compound	space group	system	functional	result
Li₂S (lithium sulfide)	P6₃/mmc	-	PBEsol+U	G_VRH 20.78 GPa; Hill-averaged Young's modulus 53.66 GPa; VRH Poisson's ratio 0.291; polycrystalline longitudinal sound velocity 6.158 km/s; speed of sound (shear waves, polycrystal) 3.344 km/s
K₂TaVO₆ (potassium tantalum vanadium oxide)	Fm3̄m	on the lattice of K2TaNbO6	PET-OMAD-S (machine-learned potential)	G_VRH 81.43 GPa; Hill-averaged Young's modulus 201.7 GPa; elastic constant C11 212.1 GPa; elastic constant C12 86.98 GPa; elastic constant C44 97.14 GPa; VRH Poisson's ratio 0.239
Nb₃WPt₄Si₄ (niobium tungsten platinum silicide)	Pm	-	MACE-MPA-0 (machine-learned potential)	G_VRH 82.83 GPa; Hill-averaged Young's modulus 225.2 GPa; VRH Poisson's ratio 0.360; polycrystalline longitudinal sound velocity 5.503 km/s; speed of sound (shear waves, polycrystal) 2.576 km/s; Debye temperature from elastic wave velocities 349.9 K
Sn2GeSi	P3m1	-	PET-OMat-S (machine-learned potential)	G_VRH 31.54 GPa; Hill-averaged Young's modulus 77.61 GPa; elastic constant C11 95.14 GPa; elastic constant C12 33.93 GPa; elastic constant C13 17.06 GPa; elastic constant C33 105.8 GPa